First-principles data

ωB97M-V/SMD//B3LYP-D4 gives the TS1 structure on the aqueous-phase pathway for Ge–O scission of Ge(OGeH3)(OH)2-OGeH3 (a molecular model of GeO2) by the OH⁻ anion (3 further explicit waters, etchant at 1 mol/L, associative path; at this point: Ge-O forms and H transfer) a Wiberg index of the scissile Ge–O bond to the leaving group of 0.71, an IAO-derived charge of the germanium center of 1.70 e, an intrinsic atomic orbital (IAO) charge of the departing oxygen of -0.93 e and a Wiberg index of the developing Ge···O bond of 0.24. r²SCAN molecular dynamics gives a primary Si recoil in hexagonal silicon carbide (P6_3mc) (polytype 4H, site: one of the inequivalent positions, coordination: 4 C, cell: 192 atoms at 0 K, recoil direction: [1 -0.61 -0.39 0.7], angle to bonded-neighbor direction: 33°, impact parameter: 0.7 Å to Si lying 3.0 Å ahead, recoil energy: 81 eV, one run) a PKA kinetic energy at t = 36.33 fs of 0.31 eV, a PKA kinetic energy at t = 55.3 fs of 0.20 eV, a PKA kinetic energy at t = 81.65 fs of 0.09 eV, a PKA kinetic energy at t = 123.23 fs of 0.67 eV, a PKA kinetic energy at t = 183.44 fs of 7.34 eV and a PKA kinetic energy at t = 276.44 fs of 0.51 eV. HSE06-D3(BJ)//r²SCAN+rVV10 gives the etch step (*O)4Si + HCl(g) → (*O)3SiCl + *OH (HCl breaking the Si-O back bond) on α-quartz SiO2(0001) with a bare, siloxane-reconstructed surface (1.44 nm² surface cell) (remark: one edge is a state of the slab's back) a calculated band gap of the thin slab before the reaction step, including surface states of 7.71 eV, a slab valence band maximum (VBM) including surface states, relative to vacuum, before reaction of -9.71 eV, an energy of the lowest unoccupied state of the initial slab, referenced to vacuum of -2.00 eV and a calculated thin-slab energy gap with the products still on the surface, taking surface states into account of 7.38 eV. HSE06 ΔSCF gives an added Cl atom (bonded to 1 Ge at 2.22 Å and 1 Hf at 3.03 Å with an angle of 125°; 1.2 Å into the amorphous HfO2 from the interface) at a Ge dangling bond (backed by three Ge) with added Cl (charge 0; 0.2 Å into the amorphous HfO2 from the interface) in a stack of HfO2 on (001) germanium (remark: atoms' shifts narrowly missed their lab check; one small model of the interface; includes a wider rearrangement of the stack) a Cl 2p3/2 BE (vs. Ge VBM, calibrated to one measured peak) of 198.69 eV. HSE06 on r²SCAN geometries gives an O atom (bonded to 3 Ga at 1.87 to 2.00 Å) in amorphous oxide of In and Ga in the atomic ratio 1:5 (undefected host, quenched structure no. 7) (remark: such values missed their lab check; a learned potential made the glass) a C_Q(¹⁷O) of 3.50 MHz. r2SCAN gives layered hexagonal (held flat) AlN with Ca on 16.7% of the cation sites and Si on 16.7% of the cation sites (clamped to the wurtzite phase's (0001) plane at +1% biaxial strain, one quasi-random Al32Ca8Si8N48 cell) (remark: not checked against measurements) a lattice parameter a of 3.217 Å and a c-axis length of 4.644 Å. HSE06 gives a substitutional iron impurity at the germanium site in tetragonal germanium oxide (ground-state structure at each charge state q) (remark: the supercell may bias an open shell's anisotropy; not checked against measurements) a sensitivity of the defect formation energy to biaxial tensile strain in the (001) plane, charge state +1, electron chemical potential at the VBM of -1 meV/% and a linear coefficient of E_f(ε) for uniaxial stress in the [100] direction, ε > 0 in tension, charge state +1, εF at the VBM of 0 meV/%. RPBE on PBEsol geometries predicts that Ni_Ta at the 71° mixed 1/2⟨111⟩ dislocation in cubic tantalum metal (Im-3m) (slip vector 1/2⟨111⟩ on (110), line sense along ⟨111⟩, one defect per 8.5 Å of dislocation length) (remark: the same calculation in r2SCAN missed its lab check) has a binding energy to the dislocation (positive = attractive) of 0.92 eV.